crystal	space group	system	functional	remark	work function φ [eV]	experimental value
BaFeP	P4/nmm	(100) surface, 13.3 Å film	HSE06	-	2.66	-
PdAu2Zn6(100)	C2/m	8.3 Å film	LDA	-	4.24	-
Sc5Sb4S(001)	I4/mmm	14.2 Å film	HSE06	doubtful	3.95	-
Mg6IrPd2(10-10)	P-3m1	7.9 Å film	optB86b-vdW	-	3.90	-
Ba3LaAg4	P4/mmm	(110) surface, 11.1 Å film	HISS	-	2.41	-
V2O3(100)	C2/m	9.9 Å film	HSE06	-	5.02	V2O3 (R-3c): work function = 4.9 eV (photoemission spectroscopy)
Ni4Si(110)	I4/m	7.7 Å film	mBEEF	-	4.40	-
YScPt2	Fm-3m	(110) surface, 7.1 Å film	r2SCAN	-	3.51	-
ZnIn2Se4	P3m1	nanosheet, 2 layers	r2SCAN+rVV10	doubtful: the k-mesh, or the interpolation on it, may be too coarse	6.80	-
ScZrRh2	Fm-3m	(110) surface, 11.4 Å film	PBEsol	-	4.06	-
Ca2Zn2SiGe	P-6m2	(11-20) surface, 6.3 Å film	r2SCAN	-	4.13	-
RhAs	-	thin film exposing the (100) face, about 11 Å thick, with P for the outermost As	SOGGA	-	5.15	-
LaCu2GaSn(100)	P4/nmm	8.7 Å film	HSE06	doubtful: the cells may differ in a second way, such as a distortion that only some of them made, so their differences needn't come from the stated change	4.05	-
SrCa2Al(110)	P4mm	5.4 Å film	rMS-RPBEl	-	2.56	-
Y4PtIn3	-	thin film exposing the (110) face, about 10 Å thick (on the ordered crystal's own axes), with Sc for the outermost Y	r2SCAN	-	3.83	-
SrRuSi3(100)	I4mm	4.2 Å film	r2SCAN+SOC	-	3.67	-
GdCu2In	-	thin film exposing the (110) face, about 9 Å thick, with Ti for the outermost Gd	HSE06	-	4.12	-
TiTe	P4/nmm	sheet, 2 layers	HSE06+D3(BJ)	-	3.81	-
Ta3Nb4Mn(110)	P4/mmm	11.3 Å film	HISS	doubtful: the cells may be in different spin or electronic states, so their differences needn't come from the stated change	4.77	-
Ta5Mo2	-	thin film exposing the (0001) face, about 13 Å thick ({111} on the underlying cubic axes), with Nb for the outermost Ta	vdW-DF-C09	-	3.26	-
BaAg2Ge2	I4/mmm	(100) surface, 9.1 Å film	r2SCAN	-	3.60	-
Hf2Mo2C3(110)	C2/m	9.0 Å film	rev-vdW-DF2	-	3.20	-
Fe4Pt(110)	I4/m	13.8 Å film	r2SCAN	-	3.73	-
FePt4Ni4(110)	I4/mmm	11.1 Å film	LDA	-	5.67	-
Mn2FeCo(11-20)	R3m	6.1 Å film	r2SCAN	doubtful	3.75	-
ZrRuIrAl	F-43m	(110) surface, 8.8 Å film	revTPSS	-	4.27	-
Sc2IrO6(001)	P4_2/mnm	9.3 Å film	r2SCAN	-	3.96	-
InSiTe3	-	Ga substituting for Si in a sheet, 1 in 6	PBEsol	doubtful	5.28	-
BaSi2	P6/mmm	(10-11) surface, 11.6 Å film	LDA	-	3.24	-
YHfCoAs2(10-10)	P6_3mc	10.4 Å film	HSE06	doubtful	3.47	-
L12 Pt3Ag(311)	-	3.6 Å film	HSEsol	-	5.09	-
RuPt5(110)	P4/mmm	7.7 Å film	r2SCAN+D3(BJ)	-	5.58	-